First-principles data

crystal  space group  case  theory  result
BaNiSb  P213  (110) surface plane, 9.7 Å film  MACE-MPA-0 (machine-learned potential)  γ_surf 0.60 J m⁻²
TiMo3Se8  P-6m2  As at the Se position (site 2 of 4), 1 in 24  MVS  average DOS within approximately ±0.4 eV of the Fermi level 0.248 states/eV per atom
In4PAsSb2  Amm2  S substituting for As, 1 in 4  LDA  calculated HOMO-LUMO gap 0.000 eV
Au2Cu2Sn  I4mm  -  SOGGA  average DOS within approximately ±0.4 eV of the Fermi level 0.297 states/eV per atom
Hf2ZnN  -  (11-20) slab, about 10 Å thick (on the ordered crystal's own axes), with Mn for the outermost Zn  GGA-PBEsol  workfunction 3.33 eV
Y3AuAl3Si2  P31m  neutral Si vacancy, 27-atom cell  r²SCAN  average DOS within approximately ±0.4 eV of the Fermi level 0.417 states/eV per atom
SrRu2GeAs  I4mm  Au at the Ru position, 1 in 10  GGA-PBEsol  average DOS within approximately ±0.4 eV of the Fermi level 0.403 states/eV per atom
Zr2NbSi2  P4/mbm  -  r²SCAN  lattice parameter a 6.882 angstrom; c 3.749 angstrom